{"compound": "GeI3(10-10) surface", "space_group": "R-3", "method": "r²SCAN+rVV10", "surface energy [J m-2]": 0.12}
{"compound": "MnAl2Si", "space_group": "P63/mmc", "method": "r2SCAN", "E_f [eV/atom]": -0.19}